First-principles data

We ran r2SCAN+rVV10 on Tl2MgNpSe4 (space group P2/m) and found that its m_e* (6° from [100]) is 2.8 m₀, its m_e* along b is 3.2 m₀ and its effective mass of electrons at an angle of 6° to the normal of the ab plane is 14 m₀. We ran r2SCAN on La₂PtSn (space group Amm2, orthorhombic) and found that its EFG V_zz (Sn) is -8.29 ×10²¹ V/m² and its (V_xx − V_yy)/V_zz at the Sn site is 0.97.